a (V_O + 2H) defect near the interface of orthorhombic Hf₀.₅Zr₀.₅O₂(100) on an amorphous SiO₂ layer (1.8 Å deep in the o-phase Hf₀.₅Zr₀.₅O₂, relative to interface 1) was studied in r2SCAN (remark: one site in one model; the passivant doesn't stay bonded at the defect; the defect moves or rebonds away from this site; the same calculation in HSE06 missed its lab check), where its CTL (+4/0) relative to the o-Hf₀.₅Zr₀.₅O₂ VBM equals 2.74 eV.